Simulation summary

Q: What does DD-PBE0 give for interstitial oxygen in amorphous InGaZnO4 (at a site where it rests at charge 0 as a peroxide ion, with O bonded to Ga at 1.88 Å, Zn at 1.98 Å, and O bonded to Zn at 2.02 Å, In at 2.45 Å, Fermi level at the conduction band minimum, against ½O2) (remark: a learned potential made the glass; not checked against measurements, and a related check on crystals missed; one site in one model; includes a lasting rearrangement of the glass)?
A: The energy required to form the defect in charge state -2 is -2.26 eV.

Q: What does RPA+rSE@PBEsol//r²SCAN+rVV10 give for AlMe2Cl adsorbed on bare α-quartz SiO2(0001), closed by siloxane bridges (coverage 0.70 per nm², intact) (remark: not checked against measurements; counts from the monomer, though the vapour can be largely dimers)?
A: The energy of adsorption, negative when adsorption is favorable is -0.55 eV.

Q: What does r²SCAN on HSE06 geometries give for the Cr(Hf) defect in m-hafnium(IV) oxide (charge -2, spin 2, about C1 symmetry, nucleus: O with 3 Hf at 2.05 to 2.13 Å, 3.31 Å from the atom with the most spin) (remark: the sign means little, as η is near 1)?
A: The ¹⁷O quadrupole coupling constant is -0.62 MHz.